formula, space group, case, method, remark, result
natisite-type Na₂TiGeO₅, -, -, "derived from HSE06, and from the study of self-trapping (r2SCAN, with the carrier's self-interaction removed), with any spin-orbit correction", -, calculated band gap (including any spin-orbit correction) minus the self-trapped electron level depth 3.22 eV
AlVO₄, C2/m, -, r²SCAN, -, bulk modulus K 175 GPa
AuVO₃, Pbcm, interstitial hydrogen (Hᵢ), "the study of a defect (r2SCAN+rVV10, against HSE06's band edges)", -, mid-gap defect formation energy in the most favourable chemical-potential limit 1.09 eV
Li₄CaZn, P-6m2, -, r²SCAN, -, net magnetization 0.0 μB/atom
ordered Mg₀.₅Zn₀.₅Te, I-42d, -, r²SCAN, -, calculated smallest direct gap 2.39 eV
Ni₃Zn₃Pb, Cmcm, -, r²SCAN, -, volume 14 Å^3/atom
Nb₁₅Mn₁₆Si, Fm-3m, -, r²SCAN, -, formation energy 0.0 eV atom⁻¹
NaNdS₂(10-14) slab, R-3m, -, r2SCAN+rVV10, 4f levels left out, IP 5.2 eV